Simulation summary

CoC2N2S2 (C2/m), sheet, 2 layers by rVV10 -> work function φ 4.94 eV